DFT results

Cl/Pd(100) with 19.8 Cl atoms nm⁻² adsorbed on the originally clean surface, surface area of 1.21 nm² per cell by r²SCAN+rVV10 (remark: a rebuilt layer, which a real surface needn't reach; its electronic state is in doubt; r2SCAN+rVV10's magnetism here may be an artefact) → avg. Bader partial charge, added Cl on 2 Pd -0.35 e, average Cl–Pd distance for added Cl with 2 bonded Pd neighbours 2.331 Å
a-Si2N2O surface with 1.7 NH2, 3.4 OH and 3.4 NH per nm², after 3.4 HCl per nm² have adsorbed, surface area of 1.18 nm² per cell by r²SCAN+rVV10 (remark: a rebuilt layer, which a real surface needn't reach; one patch of a glass that a learned potential made; the starting surface has a lower form) → avg. Bader partial charge, added H on 1 N 0.48 e, average H–N distance for added H with 1 bonded N neighbours 1.044 Å
F/Ag(100) with 12.0 F atoms nm⁻² adsorbed on the originally clean surface, surface area of 1.33 nm² per cell by r²SCAN+rVV10 (remark: a rebuilt layer, which a real surface needn't reach) → average Bader charge of added F bonded to 4 Ag, at least one of which lies more than 0.6 Å above it -0.72 e, average F-Ag bond length for added F bonded to 4 Ag (at least one of them more than 0.6 Å above the F) 2.330 Å
β-Si3N4(10-10) carrying NH2 at 4.5 per nm² and NH at 4.5 per nm², with 1.5 NH2 per nm² converted to Cl, surface area of 1.32 nm² per cell by r²SCAN+rVV10 → avg. Bader partial charge, added Cl on 1 Si -0.81 e, average Cl–Si distance for added Cl with 1 bonded Si neighbours 2.084 Å